When AlN (aluminum nitride) in P-6m2 (relaxed from the WC structure type) is calculated with r2SCAN+rVV10, the formation energy from the elements is -0.81 eV per atom. In the lab, AlN (P63mc) shows a formation enthalpy of -318 kJ/mol (298.15 K).
When a sheet of TaMoTe4 is calculated with GGA-PBEsol (remark: doubtful: it includes the strain energy of another functional's geometry), the formation energy from the elements is -0.27 eV per atom.
When intermetallic GdMn3Pb2 in P6/mmm is calculated with PBE+U, the formation energy from the elements is 0.26 eV per atom.
We ran SevenNet-0+D3(BJ) (machine-learned potential) on Cd2ZnO3 (cadmium zinc oxide) in Imm2 and found that its formation energy from the elements is -1.17 eV per atom.
We ran SevenNet-0+D3(BJ) (machine-learned potential) on TiSi3O8 in R-3m (R-3m ordering, 50% unlike pairs) and found that its formation energy from the elements is -2.84 eV per atom.
We ran r²SCAN on intermetallic MnCo7 in P4/mmm (remark: doubtful: it includes the strain energy of another functional's geometry) and found that its formation energy from the elements is 0.04 eV per atom.
We ran DFT-LDA on ordered Ga0.5Al0.5N in F-43m (remark: doubtful: it includes the strain energy of another functional's geometry) and found that its formation energy from the elements is -1.18 eV per atom.
We ran SevenNet-0+D3(BJ) (machine-learned potential) on LiCuTa2O6 (lithium copper tantalum oxide) in R3 and found that its formation energy from the elements is -2.41 eV per atom.